Computed values

complex of fluorine with a Ge dangling bond (back-bonded to 2 Ge + 1 O) in the near-interface region of GeO2 on Ge(001), located in Ge, interface 1 at a distance of 0.8 Å by HSE06 (remark: one site in one model; shallow levels aren't counted; a lower structure may be missing) -> thermodynamically stable charge state across the entire band gap of Ge 0.00 e
Cl-decorated •Ge≡Ge_3 center in the near-interface region of a HfO2/Ge(001) stack, 0.6 Å into the germanium from its lower (001) interface with HfO2 (interface 2) by HISS (remark: one site in one model; shallow levels aren't counted; a lower structure may be missing; the passivant also bonds to other atoms; includes a wider rearrangement of the stack) -> thermodynamically stable charge state across the entire band gap of Ge 0.00 e
H-decorated •Ge≡Ge_3 center in the near-interface region of an Al2O3/Ge(001) stack, at a depth of 0.3 Å in Ge, measured from interface 1 between its upper (001) face and Al2O3 by r²SCAN (remark: one site in one model; shallow levels aren't counted; a lower structure may be missing) -> thermodynamically stable charge state across the entire band gap of Ge 0.00 e